1. Mn at the Σ = 9 (221)[1-10] symmetric tilt grain boundary in fcc Rh, dopant on Rh site, 1.15 dopant atoms/nm²: DFT-r2SCAN minimum Mn-Rh distance 2.67 Å, q_Bader(Mn solute) 0.92 e, additional expansion perpendicular to the boundary plane vs. the clean boundary 0.00 Å, Mn solute magnetic moment 3.69 μ_B